Computed values

Compound	System	Method	Work function [eV]
Heusler TiNi2Ga	(110) surface, thickness t = 8.2 Å	HLE17	4.5